DFT results

crystal & space group & system & method & remark & result \\
\hline
Rh & Fm-3m, #225 & Mg_Rh at the 1/2⟨110⟩ edge dislocation, b = 1/2⟨110⟩, ξ ∥ ⟨112⟩, (111) glide plane, defect repeated periodically every 9.3 Å along the line & r2SCAN on PBEsol geometries & this method missed its lab check in other metals & binding energy to the dislocation (positive = attractive) 0.49 eV \\
W & Im-3m & Pt on W's site at the 1/2⟨111⟩ edge dislocation, Burgers vector 1/2⟨111⟩, line along ⟨112⟩, glide plane (110), one defect per 7.7 Å of line & r2SCAN on PBEsol geometries & this method missed its lab check & binding energy to the dislocation (positive = attractive) 1.60 eV \\
Co & P63/mmc & Mo on Co's site at the prismatic ⟨a⟩ edge dislocation, Burgers vector 1/3⟨11-20⟩, line along [0001], glide plane (1-100), one defect per 8.2 Å of line & RPBE & the same calculation in r2SCAN missed its lab check in other metals & binding energy to the dislocation (positive = attractive) 0.45 eV \\
Mo & Im-3m, #229 & substitutional Re on the Mo site at the 1/2⟨111⟩ screw dislocation, slip vector 1/2⟨111⟩, line sense along ⟨111⟩, one defect per 8.1 Å of dislocation length & r2SCAN on PBEsol geometries & this method missed its lab check in other metals & binding energy to the dislocation (positive = attractive) 0.09 eV \\
GaN & P6$_3$mc, #186 & As_N at a c-type screw threading dislocation, b = [0001], line direction [0001], lowest-energy core found, one defect every 10.4 Å along the line & dielectric-dependent r2SCAN hybrid on r2SCAN geometries & the same calculation in r2SCAN missed its lab check in Si & defect–dislocation interaction energy at E$_F$ = E$_g$/2 above the VBM, attraction counted as positive, charge +2 at the core and 0 in bulk 3.46 eV \\
Ir & Fm-3m, #225 & Cl on an interstitial site at the 90° (edge) 1/2⟨110⟩ dislocation, b = 1/2⟨110⟩, ξ ∥ ⟨112⟩, (111) glide plane, defect repeated periodically every 9.4 Å along the line & RPBE on PBEsol geometries & the same calculation in r2SCAN missed its lab check in other metals & binding energy to the dislocation (positive = attractive) 6.09 eV \\
Si & Fd-3m, #227 & Si-site Sn impurity at the 90-degree Shockley partial dislocation, Burgers vector 1/6⟨112⟩, line along ⟨110⟩, glide plane (111), core structure: glide set, with the double-period reconstruction, one defect per 15.4 Å of line & DFT-r2SCAN & this method missed its lab check & E$_b$ to the dislocation (q = 0, E$_b$ > 0 attractive) 0.50 eV \\
SiC & P6$_3$mc, #186 & F_C at the C core of the basal-plane 90° Shockley partial dislocation, 4H polytype, Burgers vector 1/3⟨1-100⟩, line along ⟨11-20⟩, glide plane (0001), core structure: glide set, with the double-period reconstruction, one defect per 12.3 Å of line & DFT-r2SCAN & this method missed its lab check in Si & E$_b$ to the dislocation (q = +1, E$_b$ > 0 attractive) 3.74 eV; E$_b$ to the dislocation (q = 0, E$_b$ > 0 attractive) 4.02 eV; E$_b$ to the dislocation (q = -1, E$_b$ > 0 attractive) 4.55 eV \\
Ni & Fm-3m & Al on Ni's site at the 1/2⟨110⟩ edge dislocation, Burgers vector 1/2⟨110⟩, line along ⟨112⟩, glide plane (111), one defect per 8.7 Å of line & r2SCAN on RPBE geometries & this method missed its lab check & binding energy to the dislocation (positive = attractive) 0.24 eV \\
Ge & Fd-3m, #227 & Ga substituting for Ge at an undissociated screw dislocation, Burgers vector 1/2⟨110⟩, line along ⟨110⟩, core structure: glide set, reconstructed with a double period, one defect per 16.1 Å of line & DFT-r2SCAN & this method missed its lab check in Si & binding energy to the dislocation (positive = attractive) at a Fermi level 0.05 eV above the VBM 0.15 eV; binding energy to the dislocation (positive = attractive) at a Fermi level 0.15 eV above the VBM 0.15 eV \\
InP & F-43m, #216 & C substituting for In at the P core of a 30° Shockley partial, Burgers vector 1/6⟨112⟩, line along ⟨110⟩, glide plane (111), core structure: glide set, with its core atoms paired along the line, one defect per 16.7 Å of line & DFT-r2SCAN & this method missed its lab check in Si & defect–dislocation interaction energy at E$_F$ = E$_g$/2 above the VBM, attraction counted as positive, charge 0 at the core and +1 in bulk 1.01 eV; E$_b$ to the dislocation (q = +1, E$_b$ > 0 attractive) 0.52 eV; E$_b$ to the dislocation (q = 0, E$_b$ > 0 attractive) 1.22 eV; E$_b$ to the dislocation (q = -1, E$_b$ > 0 attractive) 1.56 eV \\
GaAs & F-43m, #216 & Cu substituting for Ga at the As core of a 90° Shockley partial, Burgers vector 1/6⟨112⟩, line along ⟨110⟩, glide plane (111), core structure: glide set, with the double-period reconstruction, one defect per 16.0 Å of line & DFT-r2SCAN & this method missed its lab check in Si; includes the potential of a charged line, which depends on the cell & binding energy to the dislocation (positive = attractive) at a Fermi level 0.2 eV above the VBM 0.91 eV; binding energy to the dislocation (positive = attractive) at a Fermi level 0.82 eV above the VBM 1.11 eV \\
Ru & P63/mmc & Ar on Ru's site at the basal ⟨a⟩ edge dislocation, Burgers vector 1/3⟨11-20⟩, line along ⟨1-100⟩, glide plane (0001), one defect per 9.3 Å of line & DFT-PBEsol & the same calculation in r2SCAN missed its lab check in other metals & binding energy to the dislocation (positive = attractive) 3.58 eV \\
Al & Fm-3m, #225 & Sb_Al at the 1/2⟨110⟩ edge dislocation, b = 1/2⟨110⟩, ξ ∥ ⟨112⟩, (111) glide plane, defect repeated periodically every 9.8 Å along the line & DFT-PBEsol & the same calculation in r2SCAN missed its lab check & binding energy to the dislocation (positive = attractive) 0.53 eV \\
GaP & F-43m, #216 & Be substituting for Ga at an undissociated screw dislocation, Burgers vector 1/2⟨110⟩, line along ⟨110⟩, core structure: glide set, reconstructed with a double period, one defect per 15.4 Å of line & HSE06 on r2SCAN geometries & the same calculation in r2SCAN missed its lab check in Si & E$_b$ to the dislocation (q = -1, E$_b$ > 0 attractive) 0.10 eV \\
Cu & Fm-3m, #225 & Cl on an interstitial site at the 90° (edge) 1/2⟨110⟩ dislocation, b = 1/2⟨110⟩, ξ ∥ ⟨112⟩, (111) glide plane, defect repeated periodically every 8.7 Å along the line & DFT-PBEsol & the same calculation in r2SCAN missed its lab check & binding energy to the dislocation (positive = attractive) 1.95 eV \\
AlN & P6$_3$mc, #186 & Al-site In at an a+c mixed threading dislocation (TMD), Burgers vector b = 1/3⟨11-23⟩, ξ ∥ [0001], glide plane (1-100), most stable core structure found, defect spacing of 10.0 Å along the dislocation line & dielectric-dependent r2SCAN hybrid on r2SCAN geometries & the same calculation in r2SCAN missed its lab check in Si; may not be converged with the cell's size & E$_b$ to the dislocation (q = 0, E$_b$ > 0 attractive) 1.56 eV \\